DFT results

optB86b-vdW run on intermetallic Al7Mo (space group Pm-3, no. 200), point defect H_i⁰, 32-atom simulation cell, with respect to the elemental phases (remark: doubtful: it includes the strain energy of another functional's geometry) finished: formation energy = 0.08 eV
PET-OMat-S (machine-learned potential) run on Ta2WPtSi2Ge2 (space group Pm, no. 6) (remark: doubtful: the cell and its end members may not have kept one structure) finished: energy of mixing from Ta2WPtSi4 and Ta2WPtGe4 in the Pm structure = 18.62 meV/atom